| Formula | Space group | Functional | Result |
|---|---|---|---|
| LuMn2O5 | Pbam | r²SCAN+U | effective hole mass along the crystallographic c axis 4.3 m_e; hole mass along the a-axis 5.4 m_e |
| SrFePuO<sub>5</sub> | C2/c, monoclinic | r²SCAN+U | hole effective mass m<sub>h</sub>* at 5° from [001] 2.1 m_e; valence-band hole effective mass at an angle of 5° to the reciprocal axis a* 4.7 m_e |
| NaLa<sub>5</sub>Se<sub>8</sub> | I-4, tetragonal | r²SCAN+rVV10 | effective hole mass parallel to the ab plane 0.82 m_e; effective hole mass along the crystallographic c axis 4.2 m_e |
| CaC2O2N2 | R3c | DFT-r2SCAN | effective hole mass parallel to the ab plane 25 m_e; effective hole mass along the crystallographic c axis 1.3 m_e |
| Li2BaTiSe4 | I-42m | r²SCAN+rVV10 | effective hole mass parallel to the ab plane 0.82 m_e; effective hole mass along the crystallographic c axis 0.76 m_e |
| C<sub>16</sub>H<sub>13</sub>ClN<sub>2</sub>S | P-1, triclinic | r²SCAN+rVV10 | effective hole mass at 19 degrees from the direction perpendicular to the a–c plane 4.9 m_e; effective mass of holes at 17° to the a-axis 6.4 m_e; hole effective mass m<sub>h</sub>* at 19° from [001] 24 m_e |
| Cu<sub>2</sub>HgI<sub>3</sub>Br | Cm, monoclinic | r²SCAN+rVV10 | hole effective mass along a direction 9° from [10−1] 0.69 m_e; b-axis hole effective mass 1.2 m_e; m<sub>h</sub>* along [101] 2.3 m_e |
| NaPtIrO4 | Imma | DFT-r2SCAN | b-axis hole effective mass 1.7 m_e; effective hole mass along the crystallographic c axis 2.0 m_e; hole mass along the a-axis 3.6 m_e |
| C<sub>2</sub>H<sub>14</sub>B<sub>2</sub>N<sub>2</sub> | P2<sub>1</sub>/c, monoclinic | r²SCAN+rVV10 | effective mass of holes at 5° to the a-axis 4.1 m_e; b-axis hole effective mass 12 m_e; effective mass of holes at 5° to the ab-plane normal 18 m_e |
| LiAgPdF<sub>5</sub> | C2/c, monoclinic | DFT-r2SCAN | m<sub>h</sub>* along [101] 0.92 m_e; b-axis hole effective mass 40 m_e |
| CuGaCOCl<sub>4</sub> | P-1, triclinic | r²SCAN+rVV10 | hole effective mass along a direction 23° from [1−11] 13 m_e; hole effective mass along a direction 16° from [10−1] 16 m_e |
| Rb<sub>2</sub>Zn<sub>2</sub>SnTe<sub>4</sub> | C2/m, monoclinic | r²SCAN+rVV10 | b-axis hole effective mass 0.31 m_e; effective hole mass along the crystallographic c axis 0.82 m_e; effective mass of holes normal to the (100) plane 14 m_e |
| C26H26F2O2Ti | C2 | r²SCAN+rVV10 | hole effective mass along a direction 23° from [101] 5.3 m_e; b-axis hole effective mass 9.6 m_e; hole effective mass along a direction 21° from [10−1] 12 m_e |
| orthorhombic samarium manganite | - | r²SCAN+U | b-axis hole effective mass 2.0 m_e; hole mass along the a-axis 2.5 m_e; effective hole mass along the crystallographic c axis 3.7 m_e |
| YCr<sub>2</sub>S<sub>4</sub> | Imma, orthorhombic | DFT-r2SCAN | hole mass along the a-axis 0.49 m_e; b-axis hole effective mass 0.54 m_e |
| RbTlS2 | I4/mcm | r²SCAN+rVV10 | effective hole mass parallel to the ab plane 1.5 m_e; effective hole mass along the crystallographic c axis 1.4 m_e |
| LiSc2NbN4 | Fmm2 | DFT-r2SCAN | hole mass along the a-axis 0.64 m_e; effective hole mass along the crystallographic c axis 0.67 m_e; b-axis hole effective mass 22 m_e |
| C<sub>7</sub>H<sub>5</sub>FO<sub>3</sub> | P2<sub>1</sub>/c, monoclinic | r²SCAN+rVV10 | valence-band hole effective mass at an angle of 4° to the reciprocal axis a* 3.6 m_e; b-axis hole effective mass 12 m_e; hole effective mass m<sub>h</sub>* at 4° from [001] 38 m_e |
| 3R beta-copper(I) thiocyanate | R3m, rhombohedral | DFT-r2SCAN | effective hole mass parallel to the ab plane 0.86 m_e; effective hole mass along the crystallographic c axis 0.88 m_e |
| vanadium dioxide | Imm2, orthorhombic | r²SCAN+U | hole mass along the a-axis 3.4 m_e; b-axis hole effective mass 18 m_e; effective hole mass along the crystallographic c axis 21 m_e |
| C12H9BrClN3O4 | P-1 | r²SCAN+rVV10 | effective mass of holes at 9° to the a-axis 31 m_e |
| SrCaZnBi<sub>2</sub> | Cmc2<sub>1</sub>, orthorhombic | r²SCAN+rVV10 | effective hole mass along the crystallographic c axis 0.12 m_e; b-axis hole effective mass 0.45 m_e; hole mass along the a-axis 0.64 m_e |
| Na2AgPdF6 | P1 | DFT-r2SCAN | hole effective mass along a direction 6° from [1−11] 0.99 m_e; hole effective mass along a direction 16° from [10−1] 2.8 m_e; hole effective mass m<sub>h</sub>* at 12° from [010] 3.2 m_e |
| Nb2Co2GaBi | I-42d | DFT-r2SCAN | effective hole mass parallel to the ab plane 1.1 m_e; effective hole mass along the crystallographic c axis 1.9 m_e |
| CaTiSn(PO<sub>4</sub>)<sub>3</sub> | R3c, rhombohedral | r²SCAN+U | effective hole mass parallel to the ab plane 28 m_e; effective hole mass along the crystallographic c axis 22 m_e |
| IrZrLi4O6 | C2, #5 | DFT-r2SCAN | hole effective mass m<sub>h</sub>* at 20° from [001] 3.3 m_e; valence-band hole effective mass at an angle of 20° to the reciprocal axis a* 5.2 m_e; b-axis hole effective mass 12 m_e |
| Rb<sub>2</sub>SrCd<sub>2</sub>O<sub>4</sub> | C2/m, monoclinic | DFT-r2SCAN | b-axis hole effective mass 3.2 m_e; m<sub>h</sub>* along [10−1] 3.4 m_e; effective mass of holes at 22° to the ab-plane normal 9.7 m_e |
| TlV<sub>3</sub>O<sub>6</sub>(SeO<sub>3</sub>)<sub>2</sub> | P6<sub>3</sub>, hexagonal | r²SCAN+rVV10 | effective hole mass parallel to the ab plane 2.6 m_e |
| C<sub>12</sub>H<sub>40</sub>As<sub>2</sub>Mn<sub>3</sub>N<sub>8</sub>S<sub>8</sub> | P-1, triclinic | r²SCAN+rVV10 | b-axis hole effective mass 44 m_e |
| indium oxybromide | Pmmn, orthorhombic | r²SCAN+rVV10 | hole mass along the a-axis 0.58 m_e; b-axis hole effective mass 1.6 m_e; effective hole mass along the crystallographic c axis 5.1 m_e |
| Hg<sub>2</sub>As<sub>3</sub>Br | C2/c, monoclinic | r²SCAN+rVV10 | hole effective mass along a direction 6° from [101] 0.47 m_e; hole effective mass along a direction 6° from [10−1] 0.85 m_e; b-axis hole effective mass 1.0 m_e |
| Ag<sub>2</sub>VO<sub>3</sub>F | P2<sub>1</sub>/c, monoclinic | DFT-r2SCAN | b-axis hole effective mass 2.6 m_e; hole effective mass along a direction 14° from [10−1] 3.1 m_e; valence-band hole effective mass at an angle of 31° to the reciprocal axis a* 6.3 m_e |